| compound | case | method | remark | result |
|---|---|---|---|---|
| anatase-structured TiO₂–HfO₂ ordered as a (001) superlattice | 2+1 cation planes per period, relaxed, C2/c, ideal anatase axes a ≤ b, single-domain at 0 K, no strain relaxation under field | DFT (LDA) | the same calculation in r2SCAN+rVV10 missed its lab check | minimum eigenvalue of the total (electronic + ionic) dielectric tensor 18.1; intermediate principal static dielectric constant 48.5; highest principal value of the static permittivity tensor 55.5 |
| amorphous In-Zn oxide (In:Zn = 1:2) | O atom (bonded to 1 In and 3 Zn; 3.62 Å from the defect) at an O vacancy holding one H (charge -1; as H on metal; the missing O was bonded to 4 Zn; nearest metals Zn at 1.8 Å, Zn at 1.8 Å, Zn at 2.0 Å, Zn at 2.1 Å and Zn at 2.9 Å) | DFT-r2SCAN | such values missed their lab check; a learned potential made the glass; it may ionize in a larger cell; metals trap two of the electrons, and in HSE06 such forms are almost never as stable as charge +1 | C_Q(¹⁷O) 2.89 MHz; asymmetry parameter η of the electric field gradient tensor 0.51 |
| gaseous MoCl3(NCMe) | name: (acetonitrile)trichloromolybdenum | binary-encounter-Bethe (BEB) theory on G0W0 levels//ωB97X-D3(BJ) | not checked against measurements | total electron-impact ionization cross section at 70 eV 23.2 Å²; total electron-impact ionization cross section at 100 eV 22.3 Å²; total electron-impact ionization cross section at 200 eV 17.3 Å²; total electron-impact ionization cross section at 500 eV 10.0 Å²; total electron-impact ionization cross section at 1000 eV 6.05 Å² |
| reaction Pt(acac)2(g) + 6 O2(g) → Pt(s) + 6 CO2(g) + 4 CO(g) + 7 H2(g) | acac: acetylacetonate | RPBE//rev-vdW-DF2 | this method missed its lab check, putting depositions too far uphill | electronic energy change of the reaction, ΔE -19.11 eV; free energy change of the reaction at 200 °C, 1 bar of each gas -26.87 eV; free energy change of the reaction at 300 °C, 1 bar of each gas -28.18 eV; free energy change of the reaction at 400 °C, 1 bar of each gas -29.50 eV |
| c-In₂O₃ | Al replacing In neighboring Hf replacing In, charge +1, on the In site with 6 O at 2.18 Å and the In site with 6 O at 2.13 to 2.23 Å, atom: O with 1 Al at 2.05 Å, 1 Hf at 2.07 Å and 2 In at 2.30 to 2.32 Å, 2.0 Å from the defect | HSE06 ΔSCF on r2SCAN geometries | such values missed their lab check | binding-energy shift of the O 1s photoemission peak from its position in the defect-free material 0.40 eV |
| As vacancy decorated with 2 H near the interface of Al₂O₃ on an As-terminated In₀.₅Ga₀.₅As(001) substrate | 1.1 Å deep in In₀.₅Ga₀.₅As, interface 1, top As-terminated In₀.₅Ga₀.₅As(001)/Al₂O₃ interface | DFT-HSE06 | one site in one model; the passivant doesn't stay bonded at the defect; its depth differs with its charge | net spin magnetic moment in charge state +3 0.00 μ_B |
| diamond(100)-2×1 with two H per dimer (one per atom) and an adsorbed HCl coverage of 3.0 nm⁻² | 1.01 nm² surface cell | r2SCAN+rVV10 | a rebuilt layer, which a real surface needn't reach; from a provisional projection | ⟨ICOHP⟩ of Cl–H bonds, added Cl bound to 1 H -7.60 eV; avg. Cl-H bond order from ICOBI, added Cl on 1 H 0.86 |
| amorphous In-Ga oxide (In:Ga = 1:2) | O atom (bonded to 3 Ga; 3.80 Å from the defect) at interstitial H (charge -1; as a hydroxyl; nearest metals Ga at 2.4 Å, Ga at 2.6 Å, In at 2.7 Å, Ga at 2.9 Å and In at 2.9 Å) | LAK on r2SCAN geometries | such values missed their lab check; a learned potential made the glass; metals trap two of the electrons, and in HSE06 such forms are almost never as stable as charge +1; includes a lasting rearrangement of the glass | C_Q(¹⁷O) 4.30 MHz |